Calculated properties

| Crystal | System | Method | Remark | Impurity segregation energy with respect to the substitutional position in bulk Ir (negative = attractive) [eV] |
|---|---|---|---|---|
| P at the Σ5 (310)[001] symmetric tilt grain boundary in fcc Ir | substituting for Ir 1.8 Å from the boundary plane, one solute atom per 0.94 nm² | r2SCAN | this method missed its lab check | -1.49 |